With r2SCAN, we obtain for stibiocolumbite (NbSbO4) a NLO coefficient d_powder of 3.96 pm/V, a largest nonlinear optical coefficient d with fundamental and second harmonic polarised in the same direction of 6.75 pm/V and a Miller's delta of 0.040 pm/V. With r2SCAN, we obtain for ordered Sr0.75Ca0.25O (space group Pm-3m, no. 221) an average frequency weighted by the Sr partial VDOS of 154 cm^-1, an average frequency weighted by the Ca partial VDOS of 180 cm^-1 and an average frequency weighted by the O partial VDOS of 302 cm^-1. Calculations on AuAlSe2 (space group Ibam, no. 72) (at 600 K) with r2SCAN+rVV10 yield a cutoff frequency for 50% of the phonon heat transport in 100 nm grains of 49 cm^-1 and a cutoff frequency for 90% of the phonon heat transport in 100 nm grains of 284 cm^-1. With r2SCAN, we obtain for Ba4Sn3O10 (space group Cmce) a high-frequency dielectric constant of 3.77, an ionic contribution to the dielectric constant of 21.0, an index of refraction of 1.94, a birefringence δ of 0.057, a below-bandgap Fresnel reflectance of 0.103 and an electronic polarizability α_e of 31.9 Å³ per formula unit. With HSE06 + spin-orbit coupling, we obtain for electrons in rhodium(III) bromide (space group C2/m, no. 12) a Seebeck coefficient at 300 K and a carrier concentration of 1e+18 cm⁻³ of -616 μV/K, a Seebeck coefficient at 300 K and a carrier concentration of 1e+19 cm⁻³ of -419 μV/K, a Seebeck coefficient at 300 K and a carrier concentration of 1e+20 cm⁻³ of -234 μV/K and a Seebeck coefficient at 300 K and a carrier concentration of 1e+21 cm⁻³ of -118 μV/K. Calculations on electrons in Ag2PtF6 (space group R-3) with HSE06 + spin-orbit coupling yield a maximum PF/τ at 300 K of 17 ×10¹⁰ W/(m K² s), a maximum PF/τ at 600 K of 17 ×10¹⁰ W/(m K² s) and a maximum PF/τ at 900 K of 15 ×10¹⁰ W/(m K² s). With r2SCAN, we obtain for rhombohedral boron carbide a one-dimensional root-mean-square displacement of boron at 0 K of 4.9 pm, a one-dimensional root-mean-square displacement of boron at 300 K of 5.5 pm, a one-dimensional root-mean-square displacement of carbon at 0 K of 4.8 pm and a one-dimensional root-mean-square displacement of carbon at 300 K of 5.6 pm. Calculations on ordered Na0.5Li1.5Si3 (space group Pnma, no. 62) with r2SCAN yield an average frequency weighted by the Na partial VDOS of 141 cm^-1, an average frequency weighted by the Li partial VDOS of 287 cm^-1 and an average frequency weighted by the Si partial VDOS of 287 cm^-1. With PBEsol, we obtain for Gd2Sn2O7 (space group Fd-3m) a frequency of the strongest IR mode of 333 cm^-1, a maximum IR mode intensity of 4207 km/mol, a total intensity of the IR-active modes of 8521 km/mol and an ω_LO,max of 659 cm^-1. With r2SCAN + spin-orbit coupling, we obtain for electrons in stannite-type copper zinc germanium selenide (remark: The undoped crystal's own electrons and holes change the coefficient by 10 μV/K or more up to 10¹⁸ per cm³ at 300 K, up to 10¹⁹ at 600 K and up to 10²⁰ at 900 K, and the second set's often at heavier doping and lower temperature too. Those values hang on the gap, and on giving electrons and holes the same relaxation time. r2SCAN usually makes a gap too narrow. HSE06 gives these bands a gap of 0.73 eV) a maximum power factor divided by relaxation time at 300 K with a Seebeck coefficient magnitude of at least 100 μV/K of 0.74 ×10¹⁰ W/(m K² s). With r2SCAN + spin-orbit coupling, we obtain for electrons in BaTaO2N (space group P4/mmm) (remark: The undoped crystal's own electrons and holes change the coefficient by 10 μV/K or more up to 10¹⁹ per cm³ at 900 K, and the second set's often at heavier doping and lower temperature too. Those values hang on the gap, and on giving electrons and holes the same relaxation time. r2SCAN usually makes a gap too narrow. HSE06 gives these bands a gap of 1.43 eV) a Seebeck coefficient at 600 K and a carrier concentration of 1e+18 cm⁻³ of -531 μV/K, a Seebeck coefficient at 600 K and a carrier concentration of 1e+19 cm⁻³ of -346 μV/K, a Seebeck coefficient at 600 K and a carrier concentration of 1e+20 cm⁻³ of -187 μV/K and a Seebeck coefficient at 600 K and a carrier concentration of 1e+21 cm⁻³ of -80 μV/K. With r2SCAN+U, we obtain for AlMoO3 (space group P21/m) (at 300 K) a median group velocity v_g of the heat carriers in the direction of maximum thermal conductivity of 3.1 km/s and a median phonon scattering time for heat-carrying modes in the direction of best heat conduction of 20 ps. With r2SCAN, we obtain for Sr(BF4)(PF6) (space group P-62m, no. 189) a NLO coefficient d_powder of 0.00 pm/V, a largest nonlinear optical coefficient d with fundamental and second harmonic polarised in the same direction of 0.01 pm/V and a Miller's delta of 0.006 pm/V. With r2SCAN, we obtain for K3Nb3O6(BO3)2 (space group P31m, no. 157) a maximum thickness-shear-mode (TSM) coupling coefficient k² of 25.7 %, a maximum effective transverse piezoelectric coefficient e_31,f of 2.29 C/m² and a maximum piezoelectric energy-harvesting figure of merit (FOM) of 17.0 GPa. Calculations on CuIn4AlSe8 (space group P-42m, no. 111) with r2SCAN+rVV10 yield a dω/dP of the highest-frequency phonon of 6.0 cm-1/GPa, a Grüneisen parameter of the highest-frequency mode of 0.62, a lowest Grüneisen parameter among modes from 50 cm-1 upward of -0.8 and a B_0 of 38 GPa. With r2SCAN + spin-orbit coupling, we obtain for electrons in K2Na(NH2)3 (space group P42/m, no. 84) a maximum PF/τ at 300 K of 2.8 ×10¹⁰ W/(m K² s), a maximum PF/τ at 600 K of 8.2 ×10¹⁰ W/(m K² s) and a maximum PF/τ at 900 K of 15 ×10¹⁰ W/(m K² s).